Q: What does EAM (force field) give for Fe4Co2PdNi (Amm2) (remark: doubtful: it relaxed to a cell whose proportions differ from the given one's by over 8%)?
A: The Voigt–Reuss–Hill shear modulus is 60.21 GPa, the aggregate Young's modulus Y (VRH) is 161.8 GPa, the ν (Hill average) is 0.344, the speed of sound (longitudinal, polycrystalline) is 5.344 km/s, the speed of sound (shear waves, polycrystal) is 2.607 km/s and the Debye temperature from elastic constants is 382.3 K.

Task: estimate the PET-OMat-S (machine-learned potential) result for Ru<sub>4</sub>CoNi<sub>3</sub> (Imm2).
Answer: Voigt–Reuss–Hill shear modulus 108.7 GPa, aggregate Young's modulus Y (VRH) 282.6 GPa, ν (Hill average) 0.300, speed of sound (longitudinal, polycrystalline) 5.971 km/s, speed of sound (shear waves, polycrystal) 3.190 km/s and Debye temperature from elastic constants 458.1 K